DFT results

DFT-PBEsol run on Cu2CrScO4 (space group C2/m) finished: bulk modulus = 159 GPa
SCAN+rVV10 run on rocksalt cadmium(II) sulfide (space group Fm3̄m, #225), (001)-plane biaxial strain: -1% finished: energy relative to the unstrained cell = 2.714 meV/atom, mean in-plane stress, positive in tension = -1.710 GPa
EAM (force field) run on Cu2Al3 (space group P-3m1) (remark: without LO-TO splitting) finished: top optical phonon = 402 cm-1
DFT-PBEsol run on Zr4PdAu (space group Cmmm) (remark: without LO-TO splitting) finished: top optical phonon = 220 cm-1
DFT-PBEsol run on RuAl4 (space group P-6m2), on the lattice of AgAl4 finished: resistivity from phonons at 300 K (in the basal plane) = 11.32 μΩ cm, resistivity from phonons at 300 K (along c) = 9.003 μΩ cm, electron-phonon coupling constant λ = 0.536, electrons' mean free path at 300 K = 9.035 nm
DFT-HSE06 run on MgCd3Hg2S6 (space group P3m1) finished: volume = 25.2 Å³/atom
DFT (LDA) run on Hf3TiRh2 (space group P4mm) finished: volume = 16.8 Å³/atom
HISS run on LaRh₂Si₂N (space group I4/mmm, #139), (100)-plane biaxial strain: +1.5% finished: computed band gap = 0.00 eV